First-principles data

Na2BaNp2O7 [No. 139]
functional: r²SCAN
theoretical electronic band gap: 0.6 eV

CsLaTe2 [No. 194]
functional: r2SCAN+rVV10
effective hole mass parallel to the ab plane: 0.75 m_e
hole effective mass along c: 16 m_e

PtCu4Zn4 [I4/mmm]
functional: r²SCAN
mean atoms-in-molecules (AIM) charge on Pt: -0.99 e
mean atoms-in-molecules (AIM) charge on Cu: -0.06 e
mean atoms-in-molecules (AIM) charge on Zn: 0.30 e

Ti5Ni4In [P4/m]
functional: r²SCAN
bulk modulus B: 154 GPa

KVH2Cl8 [No. 2]
functional: r2SCAN+rVV10
theoretical smallest valence-to-conduction band separation at the same k-point: 1.12 eV

Rb2PuBr6 [Fm-3m]
functional: r2SCAN+rVV10
heat of formation: -1.8 eV per atom

MnAmSe3 [Cmcm]
functional: r²SCAN
V/N: 22 Å³/atom

PrHBrCl [No. 160]
functional: r2SCAN+rVV10 shifted to the HSE06 gap
long-wavelength index of refraction: 2.01
high-frequency dielectric constant ε_∞: 4.05
real part of the complex refractive index at 589 nm: 2.07
long-wavelength birefringence: 0.122
optical anisotropy Δn (589 nm): 0.140
Abbe number: 26

Bi2Ta3Se6 [No. 193]
functional: r2SCAN+rVV10
wavelength of the reflectance dip: 480 nm
R_min at the reflectivity dip: 34 %

Sr2Pd3Ge2 [No. 12]
functional: r²SCAN
interband part of Im ε(ω) at a photon energy of 0.5 eV: 29
interband part of Im ε(ω) at a photon energy of 0.75 eV: 34
interband part of Im ε(ω) at a photon energy of 1 eV: 27
interband part of Im ε(ω) at a photon energy of 1.25 eV: 27
interband part of Im ε(ω) at a photon energy of 1.5 eV: 22
interband part of Im ε(ω) at a photon energy of 2 eV: 13

Na2In2GeSe6 [No. 9]
functional: r2SCAN+rVV10 shifted to the HSE06 gap
theoretical onset–gap separation (E_onset − E_gap): 0.32 eV
direct optical absorption onset E_onset at 10 μm⁻¹: 3.35 eV
589 nm absorption coefficient due to k-conserving transitions: 0.00 per μm
photovoltaic efficiency limit of a 0.5 μm film from direct optical transitions: 9.3 %

Fe4Pt5Ag [No. 123]
functional: r²SCAN
bare intraband plasma frequency ħω_p: 6.43 eV
minimum unscreened plasma energy over polarizations: 5.12 eV
lowest plasmon energy: 22.57 eV
LSPR quality factor −ε′/ε″ (λ = 633 nm): 0.03
fraction of incident sunlight absorbed by an opaque specimen: 36 %
visible light transmission (VLT) through a 10 nm film: 17 %

TaNiPt6 [No. 69]
functional: r²SCAN
density of electronic states at ε_F: 0.68 per eV per atom

LaCeBr4 [P2/m]
functional: HSE
theoretical electronic band gap: 0.0 eV

DyRu4B4 [No. 142]
functional: r²SCAN
closest B–B contact distance: 1.80 Å
Ru–B nearest-neighbor distance: 2.12 Å
Dy–Ru nearest-neighbor distance: 2.91 Å

low carnegieite (NaAlSiO4)
functional: r²SCAN
mean atoms-in-molecules (AIM) charge on Na: 0.89 e
mean atoms-in-molecules (AIM) charge on Al: 2.58 e
mean atoms-in-molecules (AIM) charge on Si: 3.33 e
mean atoms-in-molecules (AIM) charge on O: -1.70 e

Ca3Ag3In8 [Immm]
functional: r²SCAN
heat of formation: -0.4 eV per atom

Cs3Ag2CaBr9 [No. 164]
functional: r2SCAN+rVV10
interband part of Im ε(ω) at a photon energy of 0.5 eV: 22
interband part of Im ε(ω) at a photon energy of 0.75 eV: 13
interband part of Im ε(ω) at a photon energy of 1 eV: 5.1
interband part of Im ε(ω) at a photon energy of 1.25 eV: 1.5
interband part of Im ε(ω) at a photon energy of 1.5 eV: 1.6
interband part of Im ε(ω) at a photon energy of 2 eV: 2.8

ordered K1.5Na0.5S [No. 72]
functional: r2SCAN+rVV10 shifted to the HSE06 gap
direct optical absorption onset E_onset at 1 μm⁻¹: 3.46 eV
theoretical onset–gap separation (E_onset − E_gap): 0.08 eV
direct optical absorption onset E_onset at 10 μm⁻¹: 4.17 eV
589 nm absorption coefficient due to k-conserving transitions: 0.00 per μm
photovoltaic efficiency limit of a 0.5 μm film from direct optical transitions: 1.4 %

Nb2OF8 [No. 13]
functional: r2SCAN+rVV10
mean atoms-in-molecules (AIM) charge on Nb: 3.07 e
mean atoms-in-molecules (AIM) charge on O: -1.05 e
mean atoms-in-molecules (AIM) charge on F: -0.64 e

K2TeI6 [P21/c]
functional: r2SCAN+rVV10
m_h* (9° from c*): 0.86 m_e
b-axis hole mass m_h,b: 2.4 m_e
effective hole mass along a direction 9° from the a axis: 2.8 m_e

Mg2Ni2Ge [No. 71]
functional: r²SCAN
CIE L*: 77
a* (CIELAB colour): 1
CIE 1976 b* coordinate: 5
metric chroma C*_ab: 5

RbMnUS3 [No. 63]
functional: r2SCAN+rVV10
⟨V_Bader⟩(Rb): 27.5 Å3
⟨V_Bader⟩(Mn): 13.2 Å3
⟨V_Bader⟩(U): 20.3 Å3
⟨V_Bader⟩(S): 31.3 Å3

YScH2Br4 [P-6m2]
functional: r2SCAN+rVV10 shifted to the HSE06 gap
ordinary index n_o at 589 nm (E ⊥ c): 2.29
refractive index n_c at 589 nm: 2.16

Rb2MoOBr5 [I4mm]
functional: r2SCAN+U+rVV10
magnetic moment: 0.0 Bohr magnetons per atom

SrBi2Te4 [Cmcm]
functional: r2SCAN+rVV10 shifted to the HSE06 gap
theoretical onset–gap separation (E_onset − E_gap): 0.26 eV
direct optical absorption onset E_onset at 10 μm⁻¹: 1.54 eV
589 nm absorption coefficient due to k-conserving transitions: 44 per μm
photovoltaic efficiency limit of a 0.5 μm film from direct optical transitions: 25.4 %

Cd2(HF2)(PF6)F2 [No. 2]
functional: r²SCAN
heat of formation: -2.5 eV per atom

RbAgThSe3 [No. 63]
functional: r2SCAN+rVV10
Ag–Se nearest-neighbor distance: 2.62 Å
Th–Se nearest-neighbor distance: 2.93 Å
Rb–Se nearest-neighbor distance: 3.42 Å

Y8NTe4S3 [No. 166]
functional: r²SCAN
EFG V_zz (N): 0.02 ×10²¹ V/m²
EFG V_zz (S): 1.45 ×10²¹ V/m²
S quadrupolar asymmetry parameter η_Q: 0.82
absolute value of the nuclear quadrupole coupling constant of sulfur: 2.43 MHz
highest-frequency S NQR line: 1.35 MHz

Na2CeNpS4 [P2/m]
functional: r²SCAN
largest sphere-integrated spin magnetic moment: 3.62 μ_B

Cs2AuF4 [P4/mmm]
functional: r²SCAN
conduction-band density-of-states effective mass: 19 m_e
conduction band effective density of states N_c at 300 K: 2.1e+21 cm^-3
energy distance to the next-lowest conduction band with the same spin orientation: 1.42 eV
valence band DOS mass: 30 m_e
effective DOS N_v (T = 300 K): 4.1e+21 cm^-3
splitting between the top valence band and the next same-spin band: 1.63 eV

Mg2PtIn [P63/mmc]
functional: r²SCAN
absolute value of the nuclear quadrupole coupling constant of indium: 502 MHz
highest-frequency In NQR line: 83.6 MHz